Computed values

Calculations on the P_Si defect in monoclinic SiSeS in C2/m with r²SCAN+rVV10 with HSE06 band edges yield a PL FWHM (300 K, electron capture, initial charge +1) of 0.38 eV.